Calculated properties

crystal, space group, case, theory, remark, formation energy per atom [eV/atom], experiment
AlGaSbAs, No. 8, "SL with (m, n) = (2, 2)", PBE, doubtful: it includes the strain energy of another functional's geometry, -0.26, -
PbCl2, No. 225, -, revPBE, -, -1.11, "PbCl2 (C23, Pnma): formation enthalpy -359.1 kJ/mol, or -1.241 eV/atom (298 K)"
Al2ScLaO6, No. 123, "SL with (m, n) = (2, 2)", r²SCAN, -, -3.44, -
Zr2N, No. 136, -, PBE, doubtful: it includes the strain energy of another functional's geometry, -1.38, -
GaAlLa2O6, No. 123, "SL with (m, n) = (2, 2)", PBE+D3(BJ), doubtful: it includes the strain energy of another functional's geometry, -3.00, -
BAlSbAs, No. 7, "SL with (m, n) = (2, 2)", PBEsol, -, 0.20, -
Ti4Si2PbGe, Pmmm, 1 + 1 superlattice, PET-MAD-S 1.6 (machine-learned potential), doubtful: the cell's symmetry or starting geometry may have kept it from a lower structure, -0.28, -
Al2GaInAsP2Sb, No. 6, "SL with (m, n) = (3, 3)", PET-MAD-S 1.6 (machine-learned potential), -, -0.41, -
ZrTaGe2, Pmmm, -, MS2, doubtful: it includes the strain energy of another functional's geometry, -0.38, -
PdNiBaAs2, No. 11, "SL with (m, n) = (1, 1)", revPBE, doubtful: it includes the strain energy of another functional's geometry, -0.64, -
NiMnSeTe, No. 156, -, LDA, -, -0.14, -
Al3PSbAs, No. 25, "SL with (m, n) = (2, 2)", MACE-MPA-0 (machine-learned potential), -, -0.40, -
Cd2Sn2SSe2Te, Pmm2, 2 + 2 superlattice, MACE-MPA-0 (machine-learned potential), -, -0.41, -
InGaSbBi, R3m, 2 + 2 superlattice, PET-MAD-S 1.6 (machine-learned potential), -, -0.12, -
CuIr, P4/mmm, 3 + 3 superlattice, PET-OMAD-S (machine-learned potential), -, 0.04, -
SnGeSeS, No. 6, -, r2SCAN+rVV10, -, -0.39, -
Zn2Cd4PtPd, No. 25, "SL with (m, n) = (2, 2)", r²SCAN, -, -0.22, -
TaZrGe2Si2, No. 3, "SL with (m, n) = (2, 2)", MS2, doubtful: it includes the strain energy of another functional's geometry, -0.40, -
Ni2CoFeB4, No. 25, "SL with (m, n) = (1, 1)", SevenNet-l3i5 (machine-learned potential), -, -0.30, -
MgSiS3, No. 9, -, PET-OMAD-S+D3(BJ) (machine-learned potential), -, -1.01, -
Ta2ZrNbSi3Ge, Pm, 1 + 1 superlattice, PBEsol, -, -0.39, -
Ga4AsPSb2, No. 115, "SL with (m, n) = (1, 1)", PBE+D3(BJ), -, -0.18, -
Zr2Sn2S4SeTe3, Cm, 1 + 1 superlattice, SevenNet-0 (machine-learned potential), -, -0.81, -
GaTe, -, 2D sheet, PBE+D3(BJ), -, -0.23, -